First-principles data

With rev-vdW-DF2, we obtain for RuF₅* on O-precovered Ru(0001), 9.8 O nm⁻² (periodic surface cell of 1.02 square nanometres) a shortest bond from adsorbate F to surface Ru of 2.11 Å and a longest Ru-F bond length within the adsorbate of 2.06 Å.